First-principles data

According to r2SCAN+rVV10, the neutral Sb vacancy in SnSb2Te3 in #164 has a ΔM_tot per vacancy of 0.00 Bohr magnetons.
According to r2SCAN, the neutral O vacancy in Gd3InO6 in #148 has a ΔM_tot per vacancy of 0.00 Bohr magnetons.
According to r2SCAN, the neutral S vacancy in Cu3GaS4 in #121 has a ΔM_tot per vacancy of 0.00 Bohr magnetons.
According to r2SCAN, the neutral Ca vacancy in SrCaSn in #62 (remark: unsure) has a ΔM_tot per vacancy of 0.00 Bohr magnetons.
At the r2SCAN level, the neutral In vacancy in MAX-phase Zr2InN shows a ΔM_tot per vacancy of 1.35 Bohr magnetons.
At the r2SCAN level, a neutral N vacancy in ScHf5N5 in C2/m shows a ΔM_tot per vacancy of 0.00 Bohr magnetons.
At the r2SCAN level, a neutral Hf vacancy in HfRhCu2 in P4/mmm shows a ΔM_tot per vacancy of 0.00 Bohr magnetons.
At the r2SCAN+rVV10 level, a neutral S vacancy in HgPt2S3 in P-3m1 shows a ΔM_tot per vacancy of 0.00 Bohr magnetons.
According to r2SCAN, a neutral N vacancy in YHf3N4 in P63/mmc has a ΔM_tot per vacancy of 0.00 Bohr magnetons.
At the r2SCAN level, the neutral Ni vacancy in TiNi2Cu in #59 shows a ΔM_tot per vacancy of 0.00 Bohr magnetons.
At the r2SCAN+rVV10 level, a neutral Te vacancy in BiPdTe in P213 shows a ΔM_tot per vacancy of 0.00 Bohr magnetons.
At the r2SCAN level, the neutral N vacancy in BaGaN in #129 shows a ΔM_tot per vacancy of 0.00 Bohr magnetons.
According to r2SCAN+rVV10, the neutral Sb vacancy in CuSbS in #62 has a ΔM_tot per vacancy of 0.00 Bohr magnetons.
According to r2SCAN, the neutral Ca vacancy in CaAg2Bi2 in #63 has a ΔM_tot per vacancy of 0.00 Bohr magnetons.
According to r2SCAN, the neutral O vacancy in Ba2Ru3O8 in #12 has a ΔM_tot per vacancy of 0.00 Bohr magnetons.
According to r2SCAN+rVV10, the neutral Cu vacancy in Cu2MgGeTe4 in #121 has a ΔM_tot per vacancy of 0.00 Bohr magnetons.
At the r2SCAN+U level, the neutral O vacancy in Li4Ni3Sn5O16 in #1 shows a ΔM_tot per vacancy of 2 Bohr magnetons.
At the r2SCAN level, the neutral Ga vacancy in La2GaP in #63 shows a ΔM_tot per vacancy of 0.00 Bohr magnetons.
At the r2SCAN level, a neutral Gd vacancy in BaGd2Te4 in Pnma shows a ΔM_tot per vacancy of 7.15 Bohr magnetons.
According to r2SCAN, a neutral O vacancy in TaO2 in P21/c has a ΔM_tot per vacancy of 0.00 Bohr magnetons.
At the r2SCAN level, the neutral Hf vacancy in Hf3Si2 in #127 shows a ΔM_tot per vacancy of 0.00 Bohr magnetons.
At the r2SCAN+rVV10 level, the neutral Al vacancy in ordered CuGa0.5Al0.5Te2 in #82 shows a ΔM_tot per vacancy of 0.00 Bohr magnetons.
According to r2SCAN, the neutral Zn vacancy in ordered Mg0.25Cd0.25Zn0.5Te in #82 has a ΔM_tot per vacancy of 0.00 Bohr magnetons.
According to r2SCAN+rVV10, a neutral Ag vacancy in AgPbSbTe3 in P3m1 has a ΔM_tot per vacancy of 0.00 Bohr magnetons.
According to r2SCAN, the neutral O vacancy in Ca3Ga3NbSi2O14 in #150 has a ΔM_tot per vacancy of 0.00 Bohr magnetons.
According to r2SCAN, a neutral O vacancy in Cu2Ta4O11 in C2/c has a ΔM_tot per vacancy of 0.00 Bohr magnetons.
According to r2SCAN+U, the neutral Ni vacancy in Ni2Te3O8 in #15 has a ΔM_tot per vacancy of 2 Bohr magnetons.
At the r2SCAN level, a neutral Co vacancy in Co3Al2Si in P-3m1 shows a ΔM_tot per vacancy of -2.14 Bohr magnetons.
According to r2SCAN, the neutral Se vacancy in CdAlAsSe in #160 has a ΔM_tot per vacancy of 0.00 Bohr magnetons.
At the r2SCAN level, the neutral Zn vacancy in Ag2ZnSiO4 in #7 shows a ΔM_tot per vacancy of 0.00 Bohr magnetons.
According to r2SCAN+rVV10, the neutral Al vacancy in ordered AlSb0.5As0.5 in #122 has a ΔM_tot per vacancy of 0.00 Bohr magnetons.
At the HSE06+D3 level, the neutral S vacancy in TmGaS3 in #40 (remark: 4f moments left out) shows a ΔM_tot per vacancy of 0.00 Bohr magnetons.